Within PBEsol, AlBN2 [R3m] (at 1.5 GPa) is found to have a lowest q = 0 optical phonon frequency ν_opt (minus sign if imaginary) of 301.8 cm⁻¹, a mean electronic dielectric constant ε∞ of 4.826, a n∞ (orientational average) of 2.197 and an optical anisotropy Δn (ne − no) of -0.011.

Within PBEsol, Ba2Ag5SbSe5S [Cm] is found to have a lowest q = 0 optical phonon frequency ν_opt (minus sign if imaginary) of -69.65 cm⁻¹.